Simulation summary

When Sn-doped m-Hf0.5Zr0.5O2 (P21/c), 6.25 cat% Sn (relaxed lattice parameters and positions (zero stress), one Hf15Zr15Sn2O64 SQS, no configurational averaging) is calculated with r²SCAN+rVV10, the mean static permittivity (at fixed strain) is 18.3, the lowest principal static permittivity (at fixed strain) is 15.0, the middle principal static permittivity (at fixed strain) is 19.1 and the highest principal static permittivity (at fixed strain) is 20.8. When Ca-substituted m-phase Hf0.5Zr0.5O2 (P21/c) with a Ca cation fraction of 3.12% and a compensating O-vacancy fraction of 1.56% (coherent with the (001) plane of the polar phase at -3% biaxial strain, in its own most stable orientation, one SQS supercell (Zr16Hf15CaO63)) is calculated with r²SCAN+rVV10 (remark: not checked against measurements), the mean static permittivity (at fixed strain) is 17.3, the static permittivity normal to the film (at fixed strain, with its long axis along the film's normal and its twofold axis in the film's plane) is 15.1, the mean optical permittivity is 4.72, the lowest principal static permittivity (at fixed strain) is 14.8, the middle principal static permittivity (at fixed strain) is 18.0 and the highest principal static permittivity (at fixed strain) is 19.0.